First-principles data

r²SCAN+U run on Ti15SiO32 (I-4m2) finished: bulk modulus B0 = 200 GPa
r²SCAN run on Nb8SnSr3O24 (P-1) finished: bulk modulus B0 = 107 GPa
r²SCAN run on KTi8O8N4 (P-3m1) finished: bulk modulus B0 = 74 GPa
r²SCAN run on Ti2Si3S (Cmcm) finished: bulk modulus B0 = 138 GPa
r²SCAN run on RhInSn2 (Cmce) finished: bulk modulus B0 = 75 GPa
r²SCAN run on ZnIr5Co2 (P-6m2) finished: bulk modulus B0 = 291 GPa
r²SCAN run on Ag5BiF8 (I-4m2) finished: bulk modulus B0 = 80 GPa
r²SCAN run on AlCoW6Ta2 (P2/m) finished: bulk modulus B0 = 256 GPa
r²SCAN+rVV10 run on Mg2Na2OS2 (I4/mmm) finished: bulk modulus B0 = 63 GPa
r²SCAN run on CsNa2Hf6N9 (C2/m) finished: bulk modulus B0 = 133 GPa
r²SCAN run on Hg2K (P6/mmm) finished: bulk modulus B0 = 14 GPa
r²SCAN run on Zn7HgMg24O32 (P4/mmm) finished: bulk modulus B0 = 170 GPa